{"compound": "wurtzite indium nitride", "system": "iron incorporated on the indium sublattice (FeIn)", "method": "DFT (r2SCAN)", "Fe site-projected magnetic moment inside the PAW augmentation sphere, defect charge +1 [Bohr magnetons]": 3.55, "Fe site-projected magnetic moment inside the PAW augmentation sphere, defect charge 0 [Bohr magnetons]": 3.87}
{"compound": "(100) facet of CoSi, Co/Si-terminated, with adsorbed CO", "system": "1.17 nm² cell", "method": "rev-vdW-DF2", "remark": "at best metastable in rev-vdW-DF2; a forced packing, past saturation", "Φ at 14.5 adsorbates per nm² [eV]": 5.98, "Δq_Bader per adsorbate (mean, negative for electron gain) at 14.5 nm⁻² [e]": -0.36}
{"compound": "wz-GaN with a cation-site La concentration of 8.33%", "system": "(0001) film at -1% biaxial strain, one quasi-random Ga44La4N48 cell, single domain", "method": "r²SCAN+rVV10", "remark": "not checked against measurements", "e33 piezoelectric coefficient [C/m²]": 0.79, "e31 piezoelectric coefficient [C/m²]": -0.57, "e15 piezoelectric coefficient [C/m²]": -0.44, "effective thin-film piezoelectric coefficient e31,f [C/m²]": -0.82}
{"compound": "bare Cu(100)", "system": "reaction aniline → NHPh* + H* (by N-H scission), 1.01 nm² cell", "method": "r²SCAN+rVV10", "remark": "not checked against measurements", "ΔE, separated reactants → adsorbed products [eV]": -1.32}
{"compound": "AlH2(Me-amd)* → AlH2* + Me-amd* over Ru(0001)", "system": "Me-amd: N,N'-dimethylacetamidinate", "method": "harmonic transition-state theory on RPBE//rev-vdW-DF2", "log10 of the forward rate constant in s⁻¹ at 200 °C": -4.1, "log10 of the forward rate constant in s⁻¹ at 300 °C": -1.6, "log10 of the forward rate constant in s⁻¹ at 400 °C": 0.1, "log10 of the reverse reaction rate per site in s⁻¹ at unit coverages and 300 °C": 10.6, "log10 of the reaction probability per gas-surface collision at 300 °C": 0.0}
{"compound": "one W atom on free-standing monolayer 1H-WSe2 with a vacancy of one W and all its six Se neighbours", "method": "r²SCAN+rVV10", "remark": "this method missed its lab check; the empty opening is metastable", "E_bind at the most favourable binding site, free-atom reference, positive when bound [eV]": 8.62, "transition-state energy for penetration relative to the free atom [eV]": -7.72, "formation energy at the most stable site, referenced to bulk W [eV]": -0.26, "E_f of the penetration transition state (μ_W = bulk W) [eV]": 0.64, "energy of the lowest-energy site referenced to the adatom on the pristine sheet [eV]": -7.44, "saddle-point energy for permeation through the sheet, relative to an adatom on the pristine sheet [eV]": -6.54}
{"compound": "EI fragmentation HfCl(NH2) + e⁻ → [NH2]⁺ + HfCl + 2e⁻ (gas phase)", "method": "B2GP-PLYP-D3(BJ)//ωB97X-D3(BJ)", "remark": "not checked against measurements; the spin-orbit correction may lower a closed shell slightly too much; spin-contaminated", "Eth (thermochemical, 0 K) [eV]": 15.68}
{"compound": "amorphous In-Ga-O with In:Ga = 1:1", "system": "O atom (neighbours Ga at 1.89 Å (which has 5 O), In at 2.02 Å (6 O), In at 2.19 Å (5 O)), defect-free, quenched sample 1, 1 eV broadening, energy scale calibrated to ZnO's measured peak", "method": "LAK with a full core hole on r²SCAN geometries", "remark": "such values missed their lab check; a learned potential made the glass", "O K-edge onset energy (σ = 0.25 Mb) [eV]": 531.37, "spectral centroid Ec of the oxygen K-edge absorption in the range 528 to 548 eV [eV]": 538.63, "O K-edge XAS peak position (1st of 4 peaks) [eV]": 533.0, "O K-edge photoabsorption peak location (no. 2 of 4) [eV]": 536.2, "oxygen K-edge NEXAFS peak position (3rd peak out of 4) [eV]": 540.4, "O K-edge NEXAFS peak position (4th of 4) [eV]": 542.5}
{"compound": "the aqueous cleavage of the Si-O bond of SiF3-OSi(CH3)3 (a cluster model of a silylated oxide or low-k film) by acid hydrolysis with H3O⁺", "system": "3 further explicit waters, etchant at 1 mol/L, associative path", "method": "LC-ωPBE-D3(BJ)/SMD//B3LYP-D4", "remark": "this method missed its lab check; the change with temperature is unreliable", "per-bond log10 TST rate (rate in s⁻¹) for 1 M etchant at T = 80 °C": -0.3, "per-bond log10 TST rate (rate in s⁻¹) for 1 M etchant at T = 160 °C": 0.2}
{"compound": "ScF3(100) at its fivefold site", "system": "reaction Sc(py)* + pyridine(g) → Sc(py)2* (py = pyridine) at a top Sc atom (originally bonded to 5 F), 1.62 nm² cell", "method": "RPBE//r²SCAN+rVV10", "remark": "not checked against measurements; a state may be metastable", "reaction energy for uptake of the ligand [eV]": 0.98}
{"compound": "initially bare (10-10) surface of wurtzite ZnO, with 3.0 nm⁻² O each replaced by 2 Cl", "system": "reaction O(surface) + 2 HCl(g) → 2 Cl(surface) + H2O(g), 1.34 nm² cell", "method": "RPBE//r²SCAN+rVV10", "remark": "not checked against measurements; a rebuilt layer, which a real surface needn't reach", "ΔEr averaged over coverage from 0 to this value [eV]": -1.94, "mean reaction energy between 1.5 nm⁻² and this coverage [eV]": -2.07}
{"compound": "O2_S substitutional complex in monolayer 1T-HfS2 without substrate", "method": "r²SCAN+rVV10", "lowest-energy charge state for a mid-gap Fermi level [e]": 0.00}